HgSb2O6 [P-31m, #162] was studied in r2SCAN, where its energy of formation equals -1.28 eV/atom.